Simulation summary

| Compound | Symmetry | System | Theory | V/N [Å³/atom] |
|---|---|---|---|---|
| Sr6TeS4Se | No. 12 | at 1 GPa | DFT-PBEsol | 28.2 |
| intermetallic Y4Ag3In | No. 123 | - | DFT-PBEsol | 23.6 |